HfMoCN (R3m, #160); PBEsol; density of states within about 0.2 eV of the Fermi level: 0.374 states/eV per atom; mean Fermi velocity: 5.222 10⁵ m/s